First-principles data

Compound, Case, Functional, Remark, Result
single Na adatom on a free-standing h-BN monolayer containing a single B vacancy, -, r2SCAN+rVV10, not checked against measurements; leaving the opening costs more, activation energy for penetration of the sheet from the site where it lands 3.16 eV
"phenol adsorbed on hydroxylated α-Al2O3(0001), with 15.3 bridging OH per nm²", "molecular adsorption, coverage 0.73 nm⁻²", RPBE-D3//r2SCAN+rVV10, not checked against measurements, E_ad (negative values indicate attraction to the surface) -0.91 eV
Si at the coincidence interface of Mo(110) with Si-terminated 3C-SiC(111), "one solute atom per 0.84 nm², matched at 6:5 surface cells, rotated by 19.5°, SiC strained by 2.3% and 0.2%", DFT (r2SCAN), "not checked against measurements; an idealized interface, with no sites tried inside the SiC", solute segregation energy to the lowest-energy site from a substitutional site in bulk Mo (negative if bound) -0.46 eV
"Si(100)-(2×1), with one F on each dimer atom", "etch step F2(g) → F (on a further Si and a further Si) + F (on a further Si), with the surface's Si-Si parted (the first reaction of F2 near the C-Si back bond of (*Si)CF3; once the site has reacted with 2 F2; C in place of the reacting Si atom), 1.18 nm² cell", transition-state theory on HSE06-D3(BJ)//r2SCAN+rVV10, r2SCAN+rVV10 missed its lab check on barriers; another bond may react more easily; the saddle may be that of another motion, "log10 reaction rate (s⁻¹ per free site, from gas, 1 Torr, 25 °C) 1.1; log10 reaction rate (s⁻¹ per free site, from gas, 1 Torr, 250 °C) 2.0; log10 reaction rate (s⁻¹ per free site, from gas, 1 Torr, 600 °C) 2.6"
Si dangling bond (backed by two Si and one Ge) with added H near the interface of HfO2/SiO2 on Si0.75Ge0.25(001) strained to Si, "0.5 Å from interface 1 into the Si0.75Ge0.25, whose upper (001) face abuts SiO2", hybrid DFT (HSE06), one site in one model, total spin moment in charge state 0 0.00 μB
TS2 for Si–Ge bond cleavage in SiH(OH)2-GeH3 (SiGe cluster model) by aqueous HF2⁻, "3 further explicit waters, etchant at 1 mol/L, associative path; at this point: Si-Ge breaks", B3LYP-D4/C-PCM, -, distance between the central Si and the leaving Ge 3.047 Å; magnitude of the unstable-mode frequency 108 1/cm
α-AlF3(01-12) with one added AlF3 unit, "ligand transfer F* + AlCl2(CH3) → Cl* + AlFCl(CH3), which hands Cl to the added Al atom (originally bonded to 5 F), 1.92 nm² cell", RPBE//r2SCAN+rVV10, r2SCAN+rVV10 missed its lab check on barriers; a higher saddle may lie on the way; a lower path may exist; the barrier may be largely the molecule's release from another site, "reaction barrier with respect to the adsorbed reactant 2.36 eV; TS energy relative to separated reactants 1.34 eV; reverse activation barrier relative to the adsorbed products 1.48 eV; overall activation energy with desorption included, taken as the largest climb from any state to a later one 2.36 eV"
low-density a-InGaZnO4 (ρ = 5.53 g/cm³), "O atom (bonded to 2 In and 1 Ga at 1.86 to 2.13 Å), pristine structure from quench run 2", LAK on r2SCAN geometries, such values missed their lab check; a learned potential made the glass, NQCC C_Q for ¹⁷O 4.67 MHz